DFT results

Formula; Space group; Case; Functional; Remark; Result
hydroxylated MgO(111) surface with 13.1 bridging OH groups per nm²; -; "Si atom (in C3H9Si; bonded to 3 C, and to O of the surface) of the adsorbed product of the step O-H* + SiMe3(NMe2) → O-SiMe3* + HNMe2, 1.09 nm⁻² coverage"; r2SCAN ΔSCF on r2SCAN+rVV10 geometries; "its lab check passed, but had no case like this; the product may have lower forms"; Si 2p3/2 core-electron binding energy (CEBE) from the adsorbate-free substrate's vacuum level on a scale anchored to one measured line 104.18 eV
cubic Y2O3; Ia-3; point defect C_i; r2SCAN with HSE06 band edges; "a lower state may be missing; a charge may not be stable; the host's gap may be too narrow"; "charge-state transition level (+/0) referenced to the VBM 3.41 eV; charge-state transition level (+/0) under the CBM 2.25 eV; charge-state transition level (0/-) referenced to the VBM 3.60 eV; charge-state transition level (0/-) under the CBM 2.05 eV"
BaAg; Pnma; r2SCAN structure, axes b < c < a; HSE06 + Boltzmann transport with a constant mean free path; "the same calculation in r2SCAN missed its lab check; the mean Hall coefficient's sign depends on the scattering that is assumed"; "ordinary low-field Hall coefficient RH for B ∥ a at 295 K (negative for electrons) 1.18 ×10⁻¹⁰ m³/C; ordinary RH (B ∥ b, B → 0, 295 K) -6.68 ×10⁻¹⁰ m³/C; normal Hall coefficient at 295 K in a weak magnetic field parallel to c (negative for n-type conduction) -1.16 ×10⁻¹⁰ m³/C; ordinary ⟨RH⟩ (295 K, B → 0, orientation average) -2.22 ×10⁻¹⁰ m³/C"
epitaxial Re film lattice-matched in plane to the bare MgO(100) substrate; -; 1-ML overlayer; r2SCAN+rVV10; -; "vacuum level relative to the Fermi level 4.75 eV; closest film–substrate contact to O, first film layer 2.10 Å; Bader charge per atom in the first layer -0.16 e; unsigned Hirshfeld spin moment per atom in the outermost layer 0.47 Bohr magnetons; d-band center (εd) of the topmost layer relative to EF -0.77 eV"
aqueous complexation of [Ru(H2O)6]³⁺ with the dianion C4H5NO4²⁻ yielding [Ru(C4H5NO4)(H2O)3]⁺ plus 3 H2O; -; ligand, in any protonation state: iminodiacetate; ωB97M-V/C-PCM//B3LYP-D4 with no outer waters; the same calculation in ωB97M-V/SMD missed its lab check; log stability constant (log₁₀ K) at 25 °C 60.7
the reaction SiHOH* → OH* + SiH* on Mo(110); -; -; r2SCAN+rVV10//rev-vdW-DF2; the same calculation in rev-vdW-DF2 missed its lab check; activation energy from the adsorbed reactant 0.75 eV
RuCl(CO)2* dissociation into RuCl(CO)* and CO* on Ru(0001); -; -; rev-vdW-DF2; this method missed its lab check; activation energy from the adsorbed reactant 0.11 eV
the gas-phase dissociation SnH2(NH2)2 → SnH(NH2)2 + H; -; -; r2SCAN-D4//ωB97X-D3(BJ); not checked against measurements; bond cleavage energy at 0 K 2.84 eV